Simulation summary

DFT-r2SCAN run on D03-ordered Fe₃Al(110) surface, 8.0 Å film finished: electron work function = 4.8 eV